Computed values

r2SCAN+rVV10//rev-vdW-DF2 predicts that NH-precovered Ir(211) (9.1 NH per nm²) with adsorbed NH₃ (simulation cell of 1.09 nm² in the surface plane) (remark: the same calculation in rev-vdW-DF2 missed its lab check on clean surfaces) has a ΔE_ads (negative for stable adsorption) of -1.08 eV and a ΔE_ads relative to the clean surface (positive = weaker adsorption) of 0.55 eV.
RPBE at r2SCAN's lattice predicts that the arsenic vacancy next to interstitial hydrogen in zinc-blende aluminum arsenide (space group F4̄3m, #216) (charge -1, Cs symmetry, local vibrational mode: the 2nd highest of 5, a bend or wag of H across its bonds to Al and Al) has a harmonic frequency calculated in the 64-atom host supercell with one k-point of 446 cm-1.
r2SCAN on PBEsol geometries gives randomly placed interstitial F atoms in Ta (space group Im-3m) (6.0 per 100 lattice sites) an approximate Ta share of the projected DOS at the Fermi level of 100 % and an approximate F share of the projected DOS at the Fermi level of 0.0 %.
optB88-vdW//rev-vdW-DF2 predicts that the step Si₃H₈* → SiH₃SiHSiH₃* + H* on Cp-precovered CoSi(100) (Co/Si termination, 1.9 Cp nm⁻²) (simulation cell of 1.56 nm² in the surface plane) (remark: not checked against measurements; an adsorbate has partly split; an adsorbed state may be short-lived; it may split as it lands) has a ΔE_rxn (species adsorbed separately) of -0.43 eV.
PBEsol on HSE06 geometries gives interstitial iridium in 4H-silicon carbide (4H polytype, charge +2, spin 1/2, about Cs symmetry, nucleus: C with 4 Si at 1.87 to 1.98 Å and 1 Ir at 2.36 Å, 2.36 Å from the atom with the most spin) (remark: this charge is never the stable one; sensitive to the k-mesh) a carbon-13 contact hyperfine coupling of 28.0 MHz, a ¹³C anisotropic hyperfine parameter b (A∥ = a + 2b) of 9.16 MHz and a N↑ − N↓ in the atom's Voronoi cell of 0.104 electrons.
RPBE gives Ni at the coincidence interface of Cu(111) with N-terminated wurtzite AlN(000-1) (one solute atom per 0.72 nm², matched at 13:9 surface cells, rotated by 13.9°, AlN strained by -2.2% and -2.2%) (remark: the same calculation in r2SCAN missed its lab check; an idealized interface, with no sites tried inside the AlN; the cell's two interfaces act on each other across the thin layer; the conductor would break within itself first; the fracture surfaces are metastable) a change in ideal work of separation per segregant atom, Rice-Wang thermodynamic model, segregant on the Cu fracture surface (negative if embrittling) of 0.02 eV.
PBEsol on HSE06 geometries gives boron incorporated on the magnesium sublattice next to the oxygen vacancy in rock-salt magnesium oxide (charge 0, spin 1/2, about Cs symmetry, nucleus: Mg with 5 O at 2.04 to 2.11 Å, 3.9 Å from the atom with the most spin) a ²⁵Mg NQCC of 2.24 MHz and a N↑ − N↓ in the atom's Voronoi cell of 0.100 electrons.
ωB97M-V/SMD//B3LYP-D4 gives the aqueous cleavage of the Si-H bond of SiH2(GeH3)-H (a cluster model of SiGe) by acid hydrolysis with H3O⁺ (3 further explicit waters, etchant at 1 mol/L, direct path with no adduct) (remark: this method missed its lab check; probably too high, as the hydronium must stay beside the bond) a Gibbs energy change ΔG for forming the prereaction complex from the separated reactants at 25 °C of 32.9 kJ mol⁻¹, a ΔGTS relative to the free reactants at 25 °C (Si–O formed, Si–H broken, 3 H transferred) of 132.7 kJ mol⁻¹ and a product-complex free energy at 25 °C, referenced to the free reactants of -11.4 kJ mol⁻¹.
PBE0-D3(BJ)//ωB97X-D3(BJ) predicts that the protonolysis reaction GeH₄(g) + CH₃SH(g) → GeH₃SCH₃(g) + H₂(g) (remark: the same calculation in ωB97M-V missed its lab check on activation energies) has an enthalpic barrier at 298 K from infinitely separated reactants along the singlet reaction path of 191.6 kJ mol⁻¹.
r2SCAN molecular dynamics gives the recoil ejection of HfCl2 from the surface of chlorine-modified reconstructed m-HfO₂(001), with O replaced by 2 Cl (2.8 per 100 Å²) (11.56 eV recoil along the outward surface normal applied to HfCl₂ as a unit, bridging ligands included, 3 Hf-O and 2 Cl-Hf surface bonds, Hf 2.27 Å beneath the topmost atom, 1.06 nm² supercell, T = 0 K, single MD trajectory, fragment taken as the kicked atoms with any ligands carried along, less any that detached) (remark: may be off, as the trajectory didn't conserve energy well) a peak retarding force on the leaving fragment of 6.14 eV/Å and a rise of the departing fragment at the greatest force of 0.89 Å.
RPBE//r2SCAN+rVV10 predicts that the reaction GeCl4(g) → GeCl3* + Cl* (dissociative adsorption; GeCl3 goes to the Si rest atom and Cl to the Si adatom) at an adatom and the nearest rest atom (bare Si and bare Si) on clean Si(111)-(2×2) adatom reconstruction (periodic cell with a 1.54 nm² cross section) (remark: not checked against measurements) has a reactant adsorption energy (negative if bound) of 0.22 eV and an energy of reaction from isolated reactants to product of -2.01 eV.
LAK on r2SCAN geometries predicts that a Ga atom (with a share of the trapped electrons; neighbours O at 1.91, 1.91 and 1.98 Å; nearest metal In at 2.68 Å; 2.96 Å from the defect) at interstitial H (charge -1; as a hydroxyl; nearest metals Ga at 2.4 Å, Zn at 2.4 Å, In at 2.7 Å, Ga at 3.0 Å and Ga at 3.0 Å) in a-In–Ga–Zn–O with cation ratio In:Ga:Zn = 1:3:2 (remark: such values missed their lab check; a learned potential made the glass; metals trap two of the electrons, and in HSE06 such forms are almost never as stable as charge +1; the sign means little, as η is near 1) has a ⁷¹Ga quadrupolar coupling constant C_Q of -21.3 MHz and an EFG tensor asymmetry of 0.93.